Computed values

formula, space group, functional, remark, formation enthalpy [eV per atom]
tetragonal V2Sb, No. 139, r2SCAN, -, -0.07
rhombohedral InAgS, No. 166, PET-OMat-S (machine-learned potential), -, 0.00
cubic Mn3Sn, No. 223, HSE06, not the ground state, 0.03
cubic NbMn2Ga, No. 225, MACE-MPA-0 (machine-learned potential), -, -0.21